Computed values

According to MACE-MPA-0 (machine-learned potential), FeMnNi5Pt in Amm2 (on the lattice of MnFeCoNi5) has a VRH shear modulus G of 123.6 GPa, a Hill-averaged Young's modulus of 323.5 GPa, a ν (Hill average) of 0.308, a polycrystalline longitudinal elastic wave velocity vl of 6.366 km s⁻¹, a polycrystalline transverse sound velocity of 3.352 km s⁻¹ and a Debye temperature ΘD from the average sound velocity of 497.2 K. At the PET-MAD-S 1.6+D3(BJ) (machine-learned potential) level, AsIn2LiS2 in I-4m2 shows a C44 of 30.03 GPa, a ν (Hill average) of 0.294, a polycrystalline longitudinal elastic wave velocity vl of 4.226 km s⁻¹, a polycrystalline transverse sound velocity of 2.284 km s⁻¹ and a Debye temperature ΘD from the average sound velocity of 262.7 K.